Crystal, Symmetry, Method, Result
MnAu₄Mg₃, I4/mmm, MACE-MPA-0 (machine-learned potential), formation energy per atom -0.47 eV atom⁻¹
C₂H₁₂B₂N₂, P2₁/c, HSE06+BSE, lowest direct exciton binding energy 1.343 eV; E_opt (first bright exciton) 6.506 eV; 589 nm refractive index with excitonic contributions included 1.718